First-principles data

DFT-LDA run on Ge₅SiAsP₅ in Cm, sheet, 3L (remark: doubtful) finished: electron affinity χ = 4.40 eV
WC run on zinc-blende InSb in F-43m, (110) surface, 11.5 Å film finished: electron affinity χ = 3.83 eV [measured: electron affinity 4.59 eV (single crystal, (110) face, photoelectric threshold minus gap)]
HSE06@PBE run on 3C-SiC in F-43m, (110) surface, 4.6 Å film, hydrogen-capped finished: electron affinity χ = 2.15 eV
HSE06@PBE run on rock-salt KCl, (110) face, 13.3 Å thick film finished: electron affinity χ = 1.17 eV [measured: KCl (Fm-3m): electron affinity 0.413 eV]
GGA-PBE run on Ge₃SSeTe in P3m1, (112̄0) face, 6.0 Å thick film finished: electron affinity χ = 4.10 eV
DFT-LDA run on CsI, (001) film, ≈8 Å thick, Cs → K substitution at the outermost Cs sites finished: electron affinity χ = 2.26 eV
HSE run on CuAlI₄ in C2/m, sheet, 3L finished: electron affinity χ = 4.17 eV
DFT-LDA run on scheelite-type PbWO₄ in I4₁/a, (001) face, 5.8 Å thick film finished: electron affinity χ = 3.75 eV